{"formula": "MnSc₂NpO₈", "sg": "Cmmm, orthorhombic", "xc": "r2SCAN", "hole effective mass along b [m0]": 18, "mh* (∥ a) [m0]": 23, "hole eff. mass (c direction) [m0]": 32}
{"formula": "In₇AlP₈", "sg": "F4̄3m, cubic", "xc": "HSE06", "calculated E_gap with SO coupling [eV]": 1.67}